Calculated properties

| formula | space group | theory | remark | ω_max(Γ) [cm-1] |
|---|---|---|---|---|
| SnGdO | P4/nmm | MACE-MPA-0 (machine-learned potential) | without LO-TO splitting | 445 |